compound  space group  case  method  remark  result
ZnB2CSi  Pmn21  +2.4% uniaxial strain along [100]  DFT (LDA)  -  electronic density of states near the Fermi level (within about 0.2 eV) 0.113 states/eV per atom
Pb₂SbVO₆  Amm2  +2% uniaxial strain along [010]  PBE+U  doubtful: the cells may be in different spin or electronic states, so their differences needn't come from the stated change  electronic density of states near the Fermi level (within about 0.2 eV) 0.188 states/eV per atom; spin polarization near EF 75.46 %; maximum atom-resolved spin moment 1.610 μ_B
La₂ScV  Pmm2  on the lattice of La2ScNb  DFT (LDA)  -  electronic density of states near the Fermi level (within about 0.2 eV) 1.788 states/eV per atom; spin polarization near EF -0.27 %; maximum atom-resolved spin moment 1.226 μ_B
VSiC₂  P6₃mc  -2.25% uniaxial strain along [1-100]  DFT-PBEsol  -  electronic density of states near the Fermi level (within about 0.2 eV) 0.496 states/eV per atom; E(ε) − E(0) 5.830 meV atom⁻¹; uniaxial stress σ (positive in tension) -7.609 GPa
Fe₃Pt₂Ni₃  P4̄m2  -  DFT-r2SCAN  -  electronic density of states near the Fermi level (within about 0.2 eV) 0.700 states/eV per atom; spin polarization near EF -60.46 %; maximum atom-resolved spin moment 3.216 μ_B
scandium monogermanide  Cmcm  -1% biaxial strain in the (100) plane  DFT-PBEsol  -  electronic density of states near the Fermi level (within about 0.2 eV) 0.491 states/eV per atom; Fermi velocity averaged over the Fermi surface 4.483 10⁵ m/s; E(ε) − E(0) 2.484 meV atom⁻¹; average in-plane stress (tensile positive) -1.980 GPa
Be₃In  P6̄m2  on the lattice of Be3Al  DFT-PBEsol  -  electronic density of states near the Fermi level (within about 0.2 eV) 0.264 states/eV per atom; Fermi velocity averaged over the Fermi surface 9.334 10⁵ m/s
SrCaNb₂O₆  P4/mmm  -  DFT-r2SCAN  -  electronic density of states near the Fermi level (within about 0.2 eV) 0.236 states/eV per atom
Sr₃Ca₃Au₂Hg₂  Amm2  -  PBE+D3  doubtful  electronic density of states near the Fermi level (within about 0.2 eV) 0.561 states/eV per atom
AuInSe₂  I4/mcm  -  DFT-PBE  doubtful  electronic density of states near the Fermi level (within about 0.2 eV) 0.189 states/eV per atom
MnFe₃  Pmm2  -  DFT-PBEsol  -  electronic density of states near the Fermi level (within about 0.2 eV) 1.103 states/eV per atom; Fermi velocity averaged over the Fermi surface 3.078 10⁵ m/s; polycrystalline shear modulus in the Voigt-Reuss-Hill approximation 201.4 GPa; Hill Young's modulus EH 500.4 GPa; polycrystalline Poisson's ratio ν (Hill average) 0.242; isotropic aggregate VP 7.973 km s⁻¹
HfAgGa₂  P4/mmm  -  revTPSS  -  electronic density of states near the Fermi level (within about 0.2 eV) 0.320 states/eV per atom; Fermi velocity averaged over the Fermi surface 7.217 10⁵ m/s
Pt₂Ni₂GeSi₃  Pm  -  DFT-PBE  -  electronic density of states near the Fermi level (within about 0.2 eV) 0.272 states/eV per atom
AuGaOSe  Pmm2  at 2 GPa  DFT (LDA)  -  electronic density of states near the Fermi level (within about 0.2 eV) 0.405 states/eV per atom
HfTi₃N₄  Cmmm  -  DFT (LDA)  -  electronic density of states near the Fermi level (within about 0.2 eV) 0.391 states/eV per atom
TaVC₂  P6̄m2  +1% uniaxial strain along [0001]  MS2  -  electronic density of states near the Fermi level (within about 0.2 eV) 0.483 states/eV per atom